Simulation summary

Crystal & Space group & System & Functional & Remark & Result \\
\hline
tantalum nitride TaN & P-6m2 & diffusion of interstitial Ar, parallel to [001], the direction of highest diffusivity, at equilibrium Ar replaces one N and pushes it off its site & PBEsol + harmonic transition-state theory on rescaled r²SCAN geometries and vibrations & not checked against measurements; the small cell strains the interstitial, raising its energy; a lower, broken-up form of the interstitial isn't counted; the small cell strains the saddle, raising its energy; a lower path may have been missed; most of the impurity would be trapped at vacancies, so a measured diffusivity would be lower; reaching this path from the most stable site may cost more & log₁₀ D (D in m²/s) at 100 °C -36.4; log₁₀ D (D in m²/s) at 400 °C -23.3; log₁₀ D (D in m²/s) at 800 °C -17.2; activation energy for diffusion from the Arrhenius slope at 400 °C 2.17 eV; log₁₀[D₀/(m² s⁻¹)] at 400 °C -7.0 \\
Y-substituted m-phase HfO₂ (P21/c) with an Y cation fraction of 6.25% and a compensating O-vacancy fraction of 1.56% & - & epitaxially strained to the (111) plane of the polar phase at +1% biaxial strain, in its own lowest-energy orientation, single Hf₃₀Y₂O₆₃ SQS & DFT-PBEsol & not checked against measurements & total energy relative to the ferroelectric orthorhombic (Pca2_1) film 24.3 meV per formula unit \\
bare C54-phase TiSi₂(001) & - & C atom (bonded to O and Mo, and to 2 Si and Ti of the surface; one of 2 alike) of intact adsorbed Mo(CO)6, surface coverage 0.64 nm⁻² & RPBE ΔSCF on r²SCAN+rVV10 geometries & its lab check passed, but had no case like this; the thin slab distorts; the surface is metastable, as it has a lower form; at best metastable, as a reacted form is lower & E_B(C 1s) (E_F = 0, calibrated to one experimental line) 284.22 eV \\
amorphous 1:4:1 indium-gallium-zinc oxide & - & O atom (bonded to 2 Ga and 1 Zn; 2.58 Å from the defect) at interstitial H (charge -1; as a hydroxyl; nearest metals Ga at 2.5 Å, Zn at 2.5 Å, Ga at 2.5 Å, Ga at 2.5 Å and Ga at 2.7 Å) & LAK on r²SCAN geometries & such values missed their lab check; a learned potential made the glass; metals trap two of the electrons, and in HSE06 such forms are almost never as stable as charge +1; includes a lasting rearrangement of the glass & ¹⁷O quadrupolar coupling constant C_Q 4.95 MHz \\
amorphous oxide of In and Ga in the atomic ratio 1:2 & - & Ga atom (bonded to 4 O at 1.77 to 1.91 Å), pristine structure from quench run 5 & HSE06 on r²SCAN geometries & such values missed their lab check; a learned potential made the glass & C_Q(⁷¹Ga) 25.5 MHz \\
gas-phase abstraction Ru(cymene)(chd) + OH → Ru(cyclo[CH2CHCHCHCHCH])(cymene) + H2O & - & chd: 1,3-cyclohexadiene, cymene: p-cymene & PBE0-D3(BJ)//ωB97X-D3(BJ) & the same calculation in ωB97M-V missed its lab check on transition metals' reaction enthalpies & Δ_rH(298 K) -129.8 kJ mol⁻¹ \\
TMS-functionalized α-cristobalite SiO₂(101) with 2.4 O-TMS and 2.4 OH per nm² & - & Si atom (in F2Si; bonded to 2 F, and to C and Si of the surface) of reacted SiF2 (turned into CH3F2Si (with CH3 from the slab, on Si)), surface coverage 0.61 nm⁻² & HSE06 ΔSCF on r²SCAN+rVV10 geometries & not checked against measurements; one of several forms of this termination; other products may be lower & Si 2p3/2 core-level shift with respect to Si bound to 2 F atoms in gaseous SiF₂ -3.31 eV \\
C-substituted AlP (F-43m, 3.12% C occupancy on the P site, 7.6×10²⁰ cm⁻³) & - & regularly spaced neutral dopants, constrained to the pristine r2SCAN cell, no SO coupling & DFT-r2SCAN & the same calculation in HSE06 missed its lab check & calculated dopant-induced band-gap change ΔE_g between host-derived band edges -0.011 eV \\
amorphous oxide of Ga and Zn in the atomic ratio 5:1 & - & O atom (neighbours Ga at 1.87 Å (which has 4 O), Ga at 1.88 Å (5 O), Ga at 1.89 Å (4 O); 2.45 Å from the defect) at an O vacancy (charge 0; the missing O was bonded to 2 Ga and 1 Zn; nearest metals Ga at 1.3 Å, Zn at 1.8 Å, Ga at 2.4 Å, Ga at 2.9 Å and Zn at 3.5 Å) & DFT-r2SCAN & not checked against measurements; a learned potential made the glass; with the core hole its sign may differ & initial-state O 1s core-level shift (CLS) from the mean O binding energy in the defect-free film 0.37 eV; initial-state ΔBE(O 1s) vs. the same atom without the defect 0.44 eV \\
baddeleyite-type HfO₂ & - & nearest-neighbor La_Hf–C_O pair, 3-fold Hf-coordinated O site, mean distance 2.08 Å, total magnetic moment 1 μB for q = +2 and 2 μB for q = +1, metastable configuration for q = +2 & DFT-HSE06 & it has rearranged away from the named sites; one charge is never the lowest (negative U); such energies were too low in their lab check & vertical optical emission energy, conduction band to defect, charge +2 before capture 1.85 eV; vertical photoionization energy for electron emission from charge state +1 4.71 eV \\
fluorinated wurtzite ZnO(10-10) with 11.9 F per nm² & - & surface Zn atom (bonded to O and 2 F, and to Cl of the adsorbate; 0.1 Å below the adsorbate-free surface's top heavy atom) beside reacted TaCl5 (split into Cl4Ta (on F, O and Zn) and Cl (on Zn)), surface coverage 0.75 nm⁻² & r²SCAN ΔSCF on r²SCAN+rVV10 geometries & its lab check passed, but had no case like this; the surface is metastable, as it has a lower form; other products may be lower & zinc 2p3/2 core-electron binding energy shift (ΔCEBE) from the same level in the substrate 1.18 eV; initial-state Zn 2p3/2 chemical shift referenced to the substrate signal 0.59 eV; relaxation contribution to the Zn 2p3/2 chemical shift with respect to the substrate peak 0.59 eV \\
amorphous In₂O₃ (a-In₂O₃) & - & O atom (bonded to 3 In; 3.30 Å from the defect) at an O vacancy with one H 3.3 Å away (charge -1; as H on metal; the missing O was bonded to 3 In; the metals nearest to the vacant site are In at 1.4 Å, In at 1.9 Å, In at 2.3 Å, In at 3.1 Å and In at 3.8 Å) & HSE06 on r²SCAN geometries & such values missed their lab check; a learned potential made the glass; metals trap two of the electrons, and in HSE06 such forms are almost never as stable as charge +1 & ¹⁷O quadrupolar coupling constant C_Q 5.09 MHz \\
loss of one Cl atom from adsorbed SiClI₂ to the Si/Ti-terminated Ti₅Si₃(0001) surface, leaving SiI₂* and Cl* & - & - & harmonic transition-state theory on optB88-vdW//rev-vdW-DF2 & the same calculation in rev-vdW-DF2 missed its lab check on barriers; the program warned about an electronic state; an earlier saddle may be higher; further bonds break past the saddle & log10(k_f/s⁻¹) at 200 °C 11.5; log10(k_f/s⁻¹) at 300 °C 11.8; log10(k_f/s⁻¹) at 400 °C 11.9; log10 of the backward rate constant in site⁻¹ s⁻¹ at 300 °C and unit coverages -1.1 \\
oxygen vacancy (V_O) in amorphous indium antimony oxide with In:Sb = 5:1 & - & - & DD-PBE0 & a learned potential made the glass; not checked against measurements; some of its traps are shallow in r2SCAN, and may ionise in a larger cell; leaves out sites that trap nothing; at some sites another trap is over 1 eV lower & std. dev. of the charge-state transition level ε(+2/0) over sites 0.36 eV; standard deviation of the (+2/0) charge transition level over sites, after any downhill hop in each charge state 0.35 eV; site-to-site standard deviation of the ε(+2/0) charge-transition level, both charge states at the same site 0.24 eV \\
β-Ga₂O₃ & C2/m & nearest-neighbor Hᵢ–Va_Ga pair, Ga site in a shell of 4 O, mean radius 1.84 Å, charge states +2 and +1 with net moments of 2 μB and 1 μB respectively & DFT-HSE06 & the same atoms are lower as another defect; the carrier changes its orbital on the way; one vibration describes it poorly; from an extrapolated curve; such barriers missed their lab check, and real ones can be far lower & classical activation energy for electron capture at charge +2, from the CC diagram 0.05 eV \\
a single Ta adatom on Cu(111) under 3% of biaxial compression & - & - & r²SCAN+rVV10 & this method missed its lab check on metal adatoms & adatom adsorption energy, E_ads = E(slab+atom) − E(slab) − E(atom) -4.020 eV \\